Formula, Symmetry, System, Functional, Mean distance to the closest neighbouring atom [Å], Vertical height h between the lowest and highest atoms [Å], a [Å], b-axis lattice constant [Å]
NbS₂Se₂W, "Cm, no. 8", "free-standing 2D crystal, 1 layer thick", PBE+D3(BJ), 2.464, 3.269, 3.307, 5.738